Computed values

Task: estimate the r2SCAN meta-GGA result for the (10-1) surface of Na2Zr7N10 [P21/m].
Answer: surface energy 1.12 J/m2

Q: What does HSE06 hybrid DFT give for MgNiAl<sub>6</sub>V<sub>8</sub>O<sub>32</sub> [R3]?
A: The theoretical band gap is 2.54 eV.

Q: What does r2SCAN meta-GGA give for a ScIn(PO<sub>4</sub>)<sub>2</sub>(100) slab [I-4m2]?
A: The ionization energy is 7.99 eV.

Q: What does r2SCAN meta-GGA give for La<sub>17</sub>ScZn<sub>17</sub>GeSi<sub>18</sub> [Pm]?
A: The formation energy is -0.71 eV/atom.

Q: What does HSE06+D3 give for MgSnSb<sub>2</sub> [I-42d]?
A: The formation energy is -0.13 eV/atom.

Q: What does DFT (PBEsol) give for YBe<sub>2</sub>F<sub>7</sub> [Pa-3]?
A: The bulk modulus is 64 GPa.

Task: estimate the r2SCAN meta-GGA result for a TaPd<sub>2</sub>(103) slab [I4/mmm].
Answer: work function 4.74 eV

Q: What does r2SCAN meta-GGA give for AcCu<sub>2</sub>P<sub>2</sub> [Pnma] (spin polarization neglected)?
A: The volume is 18.5 Å³/atom.

Q: What does DFT-LDA give for HfAuIn [F-43m]?
A: The bulk modulus is 136 GPa.

Q: What does r2SCAN meta-GGA give for BeZn<sub>2</sub>P<sub>6</sub> [Pna2<sub>1</sub>]?
A: The shear modulus is 52 GPa and the Young's modulus is 129 GPa.

Q: What does HSE06 hybrid DFT give for Be2GeTe4 [I-4]?
A: The theoretical least direct gap is 1.16 eV and the theoretical band gap with spin-orbit coupling is 0.18 eV.

Q: What does HSE06 hybrid DFT give for BAs<sub>3</sub>N [P1]?
A: The theoretical least direct gap is 2.03 eV and the theoretical band gap with spin-orbit coupling is 2.02 eV.

Task: estimate the r2SCAN+rVV10 result for an Y<sub>2</sub>Al<sub>2</sub>Si<sub>2</sub>As(0001) slab [R-3m].
Answer: work function 4.09 eV

Q: What does r2SCAN meta-GGA give for Sc<sub>4</sub>TaN<sub>4</sub> [P3m1]?
A: The volume is 12.3 Å³/atom.

Q: What does r2SCANh give for CuSb<sub>31</sub>O<sub>48</sub> [P1]?
A: The formation energy is -1.35 eV/atom.

Task: estimate the r2SCAN meta-GGA result for CaY<sub>2</sub>O<sub>4</sub> [Fd-3m].
Answer: density 4.23 g/cm³, energy above competing phases 56 meV/atom and cohesive energy 6.72 eV/atom